First-principles data

RuRhZnSn (F$\bar{4}$3m, No. 216) | OFR2 | heat of formation -0.28 eV/atom
InBiS$_{3}$ (Cmc2$_{1}$, No. 36) | optB88-vdW | heat of formation -0.57 eV/atom